DFT results

compound	system	theory	remark	result
clean Ru(0001) surface	reaction NMe3 → C3H8N* + H* (by C-H scission; NMe3 = trimethylamine), surface cell area 1.01 nm², p = 10 Pa	transition-state theory on r²SCAN+rVV10	this method missed its lab check on sticking probabilities	Arrhenius activation energy for reaction from the adsorbed state (250 °C) 0.54 eV; log10 of the attempt frequency for reaction from the adsorbed state in s⁻¹ at 250 °C 12.8; base-10 logarithm of the unimolecular rate constant from the adsorbed state in s⁻¹ at 250 °C 7.6; log kb (base 10, backward reaction, s⁻¹) at 250 °C 2.8; base-10 logarithm of the reactive sticking coefficient, 250 °C 0.0
gas-phase abstraction reaction of Al(C2H5)3 with CH3 to give Al(CH3CH)(C2H5)2 and CH4	-	PBE0-D3(BJ)//ωB97X-D3(BJ)	the same calculation in ωB97M-V missed its lab check on activation energies	enthalpic barrier at 298 K from infinitely separated reactants along the doublet reaction path 19.9 kJ mol⁻¹
bare α-Al2O3(0001)	reaction Al(CH3COO)2* + CH3COOH(g) → Al(CH3COO)3* + H* (on O) at a top Al atom (originally bonded to 3 O), 1.37 nm² cell	ωB97M-V//r²SCAN+rVV10	not checked against measurements; a state may be metastable	ligand-uptake reaction energy -2.46 eV
reaction Ir(acac)* + O* → Ir* + CH3C(O)2CHC(CH3)O* on Ir(111)	acac: acetylacetonate	r²SCAN+rVV10//rev-vdW-DF2	the same calculation in rev-vdW-DF2 missed its lab check; the saddle is only one stage's, and another may be higher; DFT didn't follow the whole path	transition-state energy relative to the separately adsorbed reactants 1.87 eV